First-principles data

* GaAl3P4 (P-43m), ruthenium at the aluminum position, an ordered alloy: DD-RSH-CAM closest ruthenium–phosphorus distance, charge state +1 2.27 Å, Ru off-site displacement, q = +1 0.02 Å, closest ruthenium–phosphorus distance, charge state 0 2.29 Å, Ru off-site displacement, q = 0 0.09 Å, closest ruthenium–phosphorus distance, charge state -1 2.33 Å, Ru off-site displacement, q = -1 0.00 Å